Simulation summary

Calculations on CsRbNbCl₄Br₂ [I4̄m2, No. 119] (+1.5% uniaxial strain parallel to [001]) with GGA-PBEsol yield a volume of 30 Å³/atom. Calculations on Pb3Be3S2Se4 [Cm] (-0.75% uniaxial strain along [010]) with PET-OMAD-S (machine-learned potential) yield an energy relative to the unstrained cell of 0.288 meV/atom and a uniaxial stress, positive in tension of -0.487 GPa.